DFT results

Ag₃CuSr₆ (P2₁/m) by r2SCAN -> nearest neighbours (Cu–Ag) 2.77 Å, nearest neighbours (Ag–Ag) 2.83 Å, nearest neighbours (Sr–Cu) 3.19 Å, nearest neighbours (Sr–Ag) 3.20 Å
In₃Pt₄Sr₂Ge (P4̄m2) by r2SCAN -> nearest neighbours (Pt–Ge) 2.62 Å, nearest neighbours (Pt–In) 2.62 Å, nearest neighbours (Sr–Pt) 3.42 Å
Ga₆Ir₅ (Immm) by r2SCAN -> nearest neighbours (Ir–Ga) 2.56 Å
K₂AsTe₂ (Pnma) by r²SCAN+rVV10 -> nearest neighbours (As–As) 2.49 Å, nearest neighbours (As–Te) 2.60 Å, nearest neighbours (K–As) 3.34 Å, nearest neighbours (K–Te) 3.42 Å
Zn₆Rh₃Ni (P2₁/m) by r2SCAN -> nearest neighbours (Ni–Zn) 2.45 Å, nearest neighbours (Rh–Zn) 2.48 Å, nearest neighbours (Zn–Zn) 2.54 Å
CdNa₄TeO₆ (C2) by r2SCAN -> nearest neighbours (Te–O) 1.95 Å, nearest neighbours (Cd–O) 2.30 Å, nearest neighbours (Na–O) 2.31 Å
Ga₃AuSc₄ (P4/mmm) by r2SCAN -> nearest neighbours (Sc–Ga) 2.89 Å, nearest neighbours (Sc–Au) 2.92 Å
SnPd₂Ca₅ (I4/mcm) by r2SCAN -> nearest neighbours (Pd–Pd) 2.75 Å, nearest neighbours (Ca–Pd) 3.03 Å, nearest neighbours (Ca–Sn) 3.35 Å